Calculated properties

When Li2MnF6 (P-31c) is calculated with HSE03, the largest single-site spin moment (m_max) is 2.879 μ_B. We ran SCAN on Ga5Al2SbAs6 (R3m) (remark: doubtful: it includes the strain energy of another functional's geometry) and found that its formation enthalpy is -0.4 eV atom⁻¹. Experiment gives Ni (Fm-3m) a saturation moment per atom of 0.6 μB (bulk). When fcc nickel is calculated with DFT-LDA, the net magnetic moment μ is 0.6 μB per atom. When intermetallic Fe₃Ni₂ (P4/mmm, no. 123) ((001) in-plane biaxial strain of +2%) is calculated with EAM (force field) (remark: doubtful: it relaxed to a cell whose proportions differ from the given one's by over 8%), the V/N is 11 A^3/atom. We ran DFT (PBEsol) on intermetallic Au₃Ag₃Sn₂ (P-6m2, no. 187) (at the lattice parameters of Au₃Cu₃Sn₂) and found that its D(E) averaged from about 0.2 eV below to about 0.2 eV above E_F is 0.241 states/eV per atom. When the yttrium scandium nitride YScN₂ (P4/mmm, no. 123) (under uniaxial strain of +0.8% in the [110] direction) is calculated with optB86b-vdW, the energy relative to the unstrained structure is 0.783 meV/atom and the uniaxial stress (tension positive) is 2.551 GPa. When MnS (α, Fm-3m) at ambient pressure is measured, the ordered moment is 5 μB (for Mn, low temperature, neutron diffraction). When alpha-manganese(II) sulfide (P = 3 GPa) is calculated with DFT (PBE) (remark: not the ground state), the D(E) averaged from about 0.2 eV below to about 0.2 eV above E_F is 0.570 states/eV per atom, the average Fermi velocity is 5.657 10⁵ m/s, the electron spin polarization in an energy window around E_F is -14.85 %, the largest single-site spin moment (m_max) is 3.972 μ_B, the intraband plasma frequency ω_p (isotropic average) is 5.803 eV and the orientationally averaged ρλ figure of merit is 9.131 10⁻¹⁶ Ω m². When ordered Zr₀.₂₅Ti₀.₇₅Si₀.₇₅Ge₀.₂₅ (Pm, no. 6) is calculated with DFT-LDA, the D(E) averaged from about 0.2 eV below to about 0.2 eV above E_F is 0.298 states/eV per atom.